{"formula": "Pt1 Si2 Sr1", "sg": "Cmcm, #63", "xc": "r²SCAN", "mean Bader effective charge QB of Sr [e]": 1.38, "mean Bader effective charge QB of Pt [e]": -1.82, "mean Bader effective charge QB of Si [e]": 0.22}